Formula & Case & Theory & Remark & Result \\
\hline
gaseous FeI2(CO)3 & name: tricarbonyldiiodoiron & ωB97M-V//ωB97X-D3(BJ) & - & Fe 3d share of the extra electron's orbital in the relaxed anion 70 %; I 5p share of the extra electron's orbital in the relaxed anion 17 %; C 2p share of the extra electron's orbital in the relaxed anion 4 %; root-mean-square radius of the extra electron's orbital in the relaxed anion 1.6 Å \\
gaseous FeH2(CO)2 & name: dicarbonyldihydridoiron & ωB97M-V//ωB97X-D3(BJ) & spin-contaminated & Fe 3d share of the extra electron's orbital in the relaxed anion 63 %; C 2p share of the extra electron's orbital in the relaxed anion 21 %; O 2p share of the extra electron's orbital in the relaxed anion 14 %; root-mean-square radius of the extra electron's orbital in the relaxed anion 1.5 Å \\